{"compound": "Ag3Hg2In3Te4Se4", "space_group": "P2", "method": "PBEsol", "ΔH_mix relative to Ag3Hg2In3Te8 (P-4) and Ag3Hg2In3Se8 (P-4) [meV per atom]": 11.62}